DFT results

harmonic transition-state theory on r2SCAN+rVV10//rev-vdW-DF2 run on reaction Ru(C2H5)Cp(CO)2* → RuCp(CO)2* + C2H5* on Ru(10-15) precovered with 8.9 O per nm², surface cell area 1.69 nm² (remark: the same calculation in rev-vdW-DF2 missed its lab check on clean surfaces' barriers; the layer has a lower arrangement that the search missed; the program warned about an electronic state; the layer rearranges into a higher form than its reference, and a lower one may exist; the search may have missed a lower arrangement of the layer; may be too fast, as any rise to the separated fragments isn't counted) finished: log10 of the reaction probability per collision from the gas (300 °C, if the layer doesn't block it) = 0.0